Crystal & Space group & Case & Theory & Remark & Result \\
\hline
ZrSiO4 & I41/amd & Zn on Si's site & HSE06 & - & ZPL position for electron capture by a center of charge -1 5.00 eV; relaxation energy E$_{rel}$ (electron capture, initial charge -1) 1.31 eV; mean phonon energy E$_{ph}$ for capture of an electron by the -1 charge state 57 meV; lower bound to the Huang-Rhys S factor for electron capture at a centre in charge state -1 23.0; classical barrier for electron capture by multiphonon emission at a center of charge -1 2.61 eV; PL band maximum ħω_max for radiative capture of a CBM electron in charge state -1 3.69 eV \\
FeSi-type RuSi & P2$_1$3 & Ar$_{\mathrm{i}}$ & r²SCAN with HSE06 band edges & an unsure finite-size correction; a lower state may be missing; the carriers may be the host's own; a charge may not be stable; this method missed its lab check on levels & ZPL position for hole capture by a center of charge +1 0.42 eV \\
ceria (CeO$_2$) & Fm$\bar{3}$m & Co$_{\mathrm{i}}$ & r²SCAN with HSE06 band edges & a lower state may be missing & ZPL position for hole capture by a center of charge +1 2.68 eV; reorganisation energy λ for hole capture by a centre of charge +1 0.53 eV; average vibrational quantum for hole capture by a center of charge +1 37 meV; lower limit on the Huang–Rhys factor for hole capture by a center of charge +1 14.2; classical NMP hole-capture barrier (initial charge state +1) 2.18 eV; 300 K emission peak width (FWHM) for capture of a VBM hole by the +1 charge state 0.42 eV \\
AlGaSb$_2$ & P$\bar{4}$m2 & W$_{\mathrm{i}}$, an ordered alloy & HSE06 & a lower state may be missing; this method missed its lab check on levels & ZPL position for electron capture by a center of charge +1 0.57 eV; relaxation energy E$_{rel}$ (electron capture, initial charge +1) 0.09 eV; PL band maximum ħω_max for radiative capture of a CBM electron in charge state +1 0.49 eV; emission linewidth at 300 K for electron capture by the +1 charge state 0.16 eV \\
orthorhombic Sb$_2$Se$_3$ & Pnma & C$_{\mathrm{Se}}$, on the 4c site with 3 Sb neighbours at a mean 2.87 Å & r²SCAN+rVV10 with HSE06 band edges & - & ZPL position for hole capture by a center of charge +1 0.72 eV; reorganisation energy λ for hole capture by a centre of charge +1 0.30 eV; average vibrational quantum for hole capture by a center of charge +1 48 meV; classical NMP hole-capture barrier (initial charge state +1) 0.15 eV; 300 K emission peak width (FWHM) for capture of a VBM hole by the +1 charge state 0.33 eV \\
Zn4SeS3 & P-43m & B on S's site, an ordered alloy & DD-RSH-CAM & - & ZPL position for electron capture by a center of charge 0 1.91 eV; relaxation energy E$_{rel}$ (electron capture, initial charge 0) 0.53 eV; mean phonon energy E$_{ph}$ for capture of an electron by the 0 charge state 28 meV; lower bound to the Huang-Rhys S factor for electron capture at a centre in charge state 0 19.2; classical barrier for electron capture by multiphonon emission at a center of charge 0 0.89 eV; PL band maximum ħω_max for radiative capture of a CBM electron in charge state 0 1.38 eV \\
inverse spinel dizinc stannate & No. 91 & potassium-for-zinc substitution, on the 4c site with 4 O neighbours at a mean 1.99 Å & HSE06 & a lower state may be missing; a charge may not be stable; not checked against measurements & ZPL position for electron capture by a center of charge 0 2.64 eV; relaxation energy E$_{rel}$ (electron capture, initial charge 0) 0.87 eV; mean phonon energy E$_{ph}$ for capture of an electron by the 0 charge state 58 meV; lower bound to the Huang-Rhys S factor for electron capture at a centre in charge state 0 15.0; classical barrier for electron capture by multiphonon emission at a center of charge 0 0.89 eV; PL band maximum ħω_max for radiative capture of a CBM electron in charge state 0 1.76 eV \\
tetragonal TiBaO$_3$ & - & Ag$_{\mathrm{i}}$ & HSE06 & the perfect host is probably unstable at 0 K; a lower state may be missing; this method missed its lab check on levels & ZPL position for hole capture by a center of charge +1 1.82 eV; reorganisation energy λ for hole capture by a centre of charge +1 1.02 eV; average vibrational quantum for hole capture by a center of charge +1 60 meV; lower limit on the Huang–Rhys factor for hole capture by a center of charge +1 17.1; classical NMP hole-capture barrier (initial charge state +1) 0.16 eV; emission peak energy for radiative hole capture in charge state +1 0.80 eV \\
Si-I & - & Fe$_{\mathrm{Si}}$ & r²SCAN with HSE06 band edges & a lower state may be missing; this method missed its lab check on levels & ZPL position for electron capture by a center of charge +1 0.84 eV \\
HfSiO$_4$ & I4$_1$/amd & As$_{\mathrm{i}}$ & r²SCAN with HSE06 band edges & a lower state may be missing; an unsure finite-size correction & ZPL position for hole capture by a center of charge +2 3.97 eV; reorganisation energy λ for hole capture by a centre of charge +2 2.52 eV; 300 K emission peak width (FWHM) for capture of a VBM hole by the +2 charge state 0.93 eV \\
zinc-blende ZnS & F$\bar{4}$3m & W$_{\mathrm{i}}$ & r²SCAN with HSE06 band edges & a lower state may be missing & ZPL position for hole capture by a center of charge +1 1.79 eV; reorganisation energy λ for hole capture by a centre of charge +1 0.35 eV; average vibrational quantum for hole capture by a center of charge +1 30 meV; lower limit on the Huang–Rhys factor for hole capture by a center of charge +1 11.4; classical NMP hole-capture barrier (initial charge state +1) 1.50 eV; 300 K emission peak width (FWHM) for capture of a VBM hole by the +1 charge state 0.33 eV \\
2H-MoTe$_2$ & - & Cr$_{\mathrm{i}}$ & HSE06 & a lower state may be missing; this method missed its lab check on levels & ZPL position for hole capture by a center of charge -1 0.83 eV; reorganisation energy λ for hole capture by a centre of charge -1 0.04 eV; emission peak energy for radiative hole capture in charge state -1 0.78 eV; 300 K emission peak width (FWHM) for capture of a VBM hole by the -1 charge state 0.11 eV \\
CdMg$_3$Te$_4$ & P$\bar{4}$3m & Rh$_{\mathrm{Mg}}$, an ordered alloy & DD-RSH-CAM & - & ZPL position for hole capture by a center of charge -1 2.00 eV; reorganisation energy λ for hole capture by a centre of charge -1 0.32 eV; average vibrational quantum for hole capture by a center of charge -1 19 meV; lower limit on the Huang–Rhys factor for hole capture by a center of charge -1 17.3; classical NMP hole-capture barrier (initial charge state -1) 2.18 eV; emission peak energy for radiative hole capture in charge state -1 1.68 eV \\
InAl3As4 & P-43m & interstitial Co, an ordered alloy & r²SCAN with HSE06 band edges & a lower state may be missing & ZPL position for hole capture by a center of charge 0 1.60 eV; reorganisation energy λ for hole capture by a centre of charge 0 0.43 eV; 300 K emission peak width (FWHM) for capture of a VBM hole by the 0 charge state 0.36 eV \\
Al$_2$MgO$_4$ spinel & Fd$\bar{3}$m & Ti$_{\mathrm{i}}$ & HSE06 & a lower state may be missing; this method missed its lab check on levels & ZPL position for hole capture by a center of charge +2 4.19 eV; reorganisation energy λ for hole capture by a centre of charge +2 1.39 eV; average vibrational quantum for hole capture by a center of charge +2 86 meV; lower limit on the Huang–Rhys factor for hole capture by a center of charge +2 16.1; classical NMP hole-capture barrier (initial charge state +2) 1.41 eV; emission peak energy for radiative hole capture in charge state +2 2.80 eV \\
WO$_3$ & P2$_1$/c & Rh$_{\mathrm{W}}$ & r²SCAN with HSE06 band edges & - & ZPL position for electron capture by a center of charge 0 1.81 eV; relaxation energy E$_{rel}$ (electron capture, initial charge 0) 0.68 eV; mean phonon energy E$_{ph}$ for capture of an electron by the 0 charge state 78 meV; lower bound to the Huang-Rhys S factor for electron capture at a centre in charge state 0 8.7; classical barrier for electron capture by multiphonon emission at a center of charge 0 0.47 eV; emission linewidth at 300 K for electron capture by the 0 charge state 0.57 eV \\